Simulation summary

| Compound | Space group | Case | Method | Remark | Result |
|---|---|---|---|---|---|
| PtCuAl6 | P4/mmm, No. 123 | - | PET-MAD-S 1.6 (machine-learned potential) | - | G_Hill 49.53 GPa; Young's modulus (Voigt–Reuss–Hill average) 130.2 GPa; elastic stiffness coefficient c11 185.8 GPa; elastic stiffness coefficient c12 93.17 GPa; elastic stiffness coefficient c13 74.92 GPa; elastic stiffness coefficient c33 192.5 GPa |
| MgGa2SiN4 | I-42m | -1.5% biaxial strain in the (001) plane | G0W0+BSE | - | real part of the complex refractive index at 589 nm with excitonic effects 2.221 |
| BaAl2S4 | I422, No. 97 | - | PBEsol | - | frequency of the lowest Γ-point optical mode (negative values denote imaginary frequencies) 45.62 1/cm; ⟨ε∞⟩ 4.657; orientation-averaged linear thermal expansion coefficient αL(300 K) 13.12 10⁻⁶/K; basal-plane linear expansion coefficient α⊥ at room temperature 16.82 10⁻⁶/K; linear thermal expansion coefficient parallel to the c axis at room temperature 5.705 10⁻⁶/K; average Grüneisen parameter at room temperature 0.950 |
| V4InGeN2 | P-6m2, No. 187 | - | r2SCAN | - | V/N 12.3 A^3/atom |
| CuMnAs | P4/nmm, No. 129 | -3% biaxial strain in the (001) plane, other dimensions held | r2SCAN | not the ground state; doubtful: it relaxed to a cell whose proportions differ from the given one's by over 8% | frequency of the lowest Γ-point optical mode (negative values denote imaginary frequencies) 68.81 1/cm |
| CaIn2O4 | Fd-3m, No. 227 | - | PBEsol | - | G_Hill 39.12 GPa; Young's modulus (Voigt–Reuss–Hill average) 106.8 GPa; elastic stiffness coefficient c11 160.3 GPa; elastic stiffness coefficient c12 116.7 GPa; elastic stiffness coefficient c44 57.84 GPa |
| Cs3LaLu2S6 | Cm, No. 8 | - | PBEsol | - | static dielectric constant 13.1 |
| CaNbO3 | Imma, No. 74 | - | HISS | - | N(E) within ~0.4 eV of EF 0.276 states/eV per atom |
| In6PSb5 | C222, No. 21 | - | PET-MAD-S 1.6 (machine-learned potential) | - | compression modulus 46 GPa |
| Sr2CaMgO4 | I-4m2, No. 119 | - | r2SCAN | - | CBM effective mass 0.36 m0 |
| La4PAsSb2 | P2/m, No. 10 | +1% uniaxial strain along [001], other dimensions held | PET-OMat-S (machine-learned potential) | - | frequency of the lowest Γ-point optical mode (negative values denote imaginary frequencies) 65.30 1/cm |
| SO2 | P1 | at 1 GPa | HSE06+D3 | - | maximum distance from S to its first-shell neighbors 1.428 Å; ΔV/V0 -11.85 % |
| Al3In3P4As2 | P3m1, No. 156 | - | PBEsol | - | ΔEf -0.33 eV/atom |
| Ag2BiGaO4 | P-3m1, No. 164 | - | HSE06 | without LO-TO splitting | highest optical phonon frequency at Γ 639 1/cm |
| 1T-PtS2 | - | -3% biaxial strain in the (10-10) plane | r2SCAN+D3(BJ) | - | strain energy Es 12.75 meV/atom; average in-plane stress (tensile positive) -3.806 GPa |
| HfZr3Br8 | R3m, No. 160 | - | rev-vdW-DF2 | - | CBM effective mass 0.57 m0 |
| Y4InZn | P4/mmm, No. 123 | on the lattice of Y4AuZn | r2SCAN | without LO-TO splitting | highest optical phonon frequency at Γ 153 1/cm |
| ScGaF6 | Fm-3m | on the lattice of ScAlF6 | GW (G₀W₀@HSE06) | - | calculated smallest valence-to-conduction band gap at the same k-point 11.97 eV |
| Na2Fe2OS2 | I4/mmm, No. 139 | - | HSE06 | - | V/N 16.5 A^3/atom |
| In2SnI4 | C2/m | at 2 GPa | r2SCANh+SOC | - | V/N 36.3 A^3/atom |
| YSH | P6_3/mmc, No. 194 | on the lattice of YSeH | HSE06 | - | calculated smallest valence-to-conduction band gap at the same k-point 3.110 eV |
| RbN3 | I4/mcm, No. 140 | on the lattice of CsN3 | HSE06 | - | calculated smallest valence-to-conduction band gap at the same k-point 5.202 eV |
| Ca2SbI | R-3m, No. 166 | - | PBEsol | - | CBM effective mass 0.37 m0 |
| Zr2Au2GaAl | P-6m2 | - | r2SCAN | - | mass density 10.17 g/cm³; ⟨dNN⟩ 2.717 Å; lattice parameter a 4.440 Å; c-axis lattice parameter 6.437 Å; average distance from the Au site to its 11 nearest neighbors 2.935 Å |
| AuAg3In2 | Pm, No. 6 | - | LDA | - | ΔEf -0.07 eV/atom |
| double perovskite MgLa2GeO6 | - | +3% uniaxial strain along [11-20] | MS-PBEl | - | strain energy Es 6.495 meV/atom; σ (uniaxial, tension positive) 6.343 GPa |
| Ti3Mo3SnGe | R3, No. 146 | - | PBEsol | - | N(E) within ~0.2 eV of EF 1.078 states/eV per atom; G_Hill 73.29 GPa; Young's modulus (Voigt–Reuss–Hill average) 194.0 GPa; elastic stiffness coefficient c11 280.9 GPa; elastic stiffness coefficient c12 137.9 GPa; elastic stiffness coefficient c13 131.6 GPa |
| InGa3N3As | P3m1, No. 156 | - | optB88-vdW | - | V/N 15.7 A^3/atom |
| Na2O | P4_2/mnm, No. 136 | - | PET-OMAD-S (machine-learned potential) | - | isotropic average of the lattice thermal conductivity tensor at room temperature 7.990 W/m-K; lattice thermal conductivity perpendicular to the c axis at room temperature 6.821 W/m-K; c-axis lattice thermal conductivity at room temperature 10.33 W/m-K; mean κ_lat of the monoisotopic crystal at room temperature 7.992 W/m-K |
| BClBrI | P21/m | - | LDA | without LO-TO splitting | highest optical phonon frequency at Γ 894 1/cm |
| Cd4BeTe5 | Imm2 | - | r2SCAN | - | directionally averaged hole effective mass (harmonic mean) 0.262 m0 |
| ZnPdP | F-43m, No. 216 | - | HSE06 | - | frequency of the lowest Γ-point optical mode (negative values denote imaginary frequencies) 101.2 1/cm |